Compound  Symmetry  Functional  Remark  Formation energy [eV per atom]
rhombohedral Sn2Pb9Si5  R3m  PET-OMat-S (machine-learned potential)  -  0.35
C46H44N6Se2  P-1  r²SCAN+D3(BJ)  -  -0.01
monoclinic BaV3O8  C2/m  optB88-vdW  doubtful: it includes the strain energy of another functional's geometry  -2.91
tetragonal Pb2CaNAs  P4/mmm  DFT-PBEsol  -  -0.11
monoclinic Sc4TeSe5  C2  DFT (LDA)  -  -1.61
tetragonal Pt2NiPdGe2  P-4m2  DFT (LDA)  doubtful: it includes the strain energy of another functional's geometry  -0.40
tetragonal CoFePtNi  P4mm  rSCAN  doubtful: it includes the strain energy of another functional's geometry  -0.09
monoclinic WMo2CrC4  Cm  DFT (r2SCAN)  -  -0.09